Cr2Rh3 [No. 139], +6.75% shear, axes [110] and [001]
functional: r²SCAN
mean distance to the nearest neighbour: 2.488 Å
shortest distance from Rh to its first shell of neighbours: 2.478 Å
longest distance from Rh to its first shell of neighbours: 3.000 Å

CdGe2 [R-3m], on the lattice of MgGe2
functional: GGA-PBEsol
mean distance to the nearest neighbour: 2.652 Å
mean distance from the Cd site to its 8 nearest neighbours: 2.872 Å

PbV5Ge6 [C222], on the lattice of PbSi5Ge6
functional: r²SCAN
mean distance to the nearest neighbour: 2.639 Å
mean distance from the V site to its 4 nearest neighbours: 2.678 Å

Zr2NbRh2 [No. 71], constrained to the Zr2NbCo2 lattice
functional: GGA-PBEsol
mean distance to the nearest neighbour: 2.547 Å
mean distance from the Rh site to its 3 nearest neighbours: 2.391 Å

InGeSb [Cm], on the lattice of InSnSb
functional: GGA-PBEsol
mean distance to the nearest neighbour: 2.884 Å
mean distance from the Ge site to its first shell of neighbours: 3.214 Å

AgC6F5 [No. 63], +3.38% shear, axes [001] and [100]
functional: HSE06+D3
mean distance to the nearest neighbour: 1.415 Å
shortest distance from F to its first shell of neighbours: 1.330 Å
longest distance from F to its first shell of neighbours: 1.345 Å

W2Ni2AgAu [No. 74], constrained to the W2Pt2AgAu lattice
functional: r²SCAN
mean distance to the nearest neighbour: 2.665 Å
mean distance from the Ni site to its 12 nearest neighbours: 2.751 Å

Rh3Co [No. 221], +1.5% axial strain along [110] at fixed cross-section
functional: GGA-PBEsol
mean distance to the nearest neighbour: 2.632 Å
shortest distance from Rh to its first shell of neighbours: 2.632 Å
longest distance from Rh to its first shell of neighbours: 2.672 Å

ScAuSnS3 [No. 63], constrained to the YAuSnS3 lattice
functional: r²SCAN
mean distance to the nearest neighbour: 2.512 Å
mean distance from the Sc site to its 6 nearest neighbours: 2.663 Å

W3Ni [No. 223], constrained to the Cr3Ni lattice
functional: GGA-PBEsol
mean distance to the nearest neighbour: 2.287 Å
mean distance from the W site to its 14 nearest neighbours: 2.581 Å

Ba2SnTiO6 [Fm-3m], on the lattice of Pb2SnTiO6
functional: r²SCAN
mean distance to the nearest neighbour: 2.143 Å
mean distance from the Ba site to its 12 nearest neighbours: 2.836 Å

GdSn3 [No. 123], -1.5% axial strain along [110] at fixed cross-section
functional: GGA-PBEsol
mean distance to the nearest neighbour: 3.238 Å
shortest distance from Gd to its first shell of neighbours: 3.238 Å
longest distance from Gd to its first shell of neighbours: 3.287 Å

Ca2WInO6 [No. 225], constrained to the Ba2WInO6 lattice
functional: r²SCAN
mean distance to the nearest neighbour: 2.187 Å
mean distance from the Ca site to its 12 nearest neighbours: 2.927 Å

GdI3, sheet
functional: GGA-PBEsol
mean distance to the nearest neighbour: 3.100 Å
height between the outermost atoms: 4.715 Å
lattice constant a: 4.160 Å
lattice constant b: 9.746 Å
mean distance from the Gd site to its 8 nearest neighbours: 3.176 Å

In2B3N4As [No. 44], +4.5% (001) biaxial strain, out-of-plane dimension fixed
functional: r2SCAN+D3(BJ)
mean distance to the nearest neighbour: 1.786 Å
shortest distance from In to its first shell of neighbours: 2.083 Å
longest distance from In to its first shell of neighbours: 2.228 Å

V2Pt3 [No. 63], constrained to the V2Ni3 lattice
functional: r²SCAN
mean distance to the nearest neighbour: 2.495 Å
mean distance from the Pt site to its 12 nearest neighbours: 2.538 Å